First-principles data

Y3Fe2CoNi6 (space group R-3m) | r²SCAN | occupied Ni 3d band centre relative to EF -2.16 eV
FeO₃ (space group C2/m) | r2SCAN+U+rVV10 | electron effective mass along b 0.79 m_0 | effective electron mass at 8° to the ab-plane normal 10 m_0 | electron effective mass along a direction 8° from [100] 20 m_0
V₆AuSb (space group Pm3̄) | r2SCAN + SOC | magnetocrystalline anisotropy K -0.48 MJ/m³ | MCA energy -0.060 meV per magnetic atom
CaAu₆In (space group Pm3̄), gold-197 Mössbauer spectra | r²SCAN | Mössbauer quadrupole splitting of gold -2.93 mm/s | EFG tensor eigenvalue Vzz for Au -26.8 ×10²¹ V/m² | EFG asymmetry parameter η at the Au site 0.44
Ba7SeS5 (space group Cmcm) | r2SCAN+rVV10 | hull distance 50 meV/atom | atomization energy per atom 4.79 eV/atom | DOS(EF) 0.27 per eV per atom | bare electronic specific heat coefficient γ 8.5 mJ/(mol K²) | calculated density 4.46 g/cm^3
Sr₀.₈Mg₀.₂O/4H-SiC | r²SCAN (remark: a learned potential made the glass) | mass density of the insulator 4.184 g/cm^3 | electronic dielectric constant of the gate insulator 3.293
junction between InAsP (P content 68.75%) and InAlP (In content 56.25%) grown on InP(001) | HSE06 + SOC | conduction band offset ΔEc (positive if lower in InAs₀.₃₁₂₅P₀.₆₈₇₅) 0.621 eV
6H-perovskite Ba₃BiIr₂O₉, iridium-193 Mössbauer spectra | r²SCAN | Mössbauer quadrupole splitting of iridium 5.05 mm/s | EFG tensor eigenvalue Vzz for Ir 30.7 ×10²¹ V/m² | EFG asymmetry parameter η at the Ir site 0.64
junction between InAlP (In content 43.75%) and AlAsSb (Sb content 6.25%) grown on GaAs(001) | HSE06 + SOC | conduction band offset ΔEc (positive if lower in In₀.₄₃₇₅Al₀.₅₆₂₅P) -0.048 eV | calculated energy gap of In₀.₄₃₇₅Al₀.₅₆₂₅P 2.257 eV
AuLu on amorphous SiO2 | r²SCAN (remark: a learned potential made the glass) | unrelaxed W_sep 1.828 J m-2
TiCoPdZn (space group P4mm) | r²SCAN | spin-wave stiffness 1040 meV Å² | Aex 7.8 pJ/m
La₅RhGe₂ (space group Pbam) | r²SCAN | paramagnetic Curie–Weiss temperature 47 K
VRhIrPt (space group Pmmm) | r2SCAN + SOC | magnetocrystalline anisotropy K 0.087 MJ/m³ | MCA energy 0.030 meV per magnetic atom
Co₃Ni₈ (space group C2/m) | r2SCAN + SOC | magnetocrystalline anisotropy K 0.64 MJ/m³ | MCA energy 0.042 meV per magnetic atom | magnetic anisotropy field HK 1.4 T | magnetic hardness parameter √(K/(μ₀M_s²)) 0.78 | theoretical (BH)_max 261 kJ/m³
Ca₄MgSi₂N₆ (space group Fddd), Mg vacancy, under the most favorable growth conditions for the defect | r2SCAN with HSE06 band edges | charge-state +2 formation energy (EF at the VB maximum) 3.39 eV
3R-CuFeO₂ | PBE0 | spin moment per Fe atom 4.06 μ_B [measured: ordered moment = 4.4 μB (delafosite, for Fe)]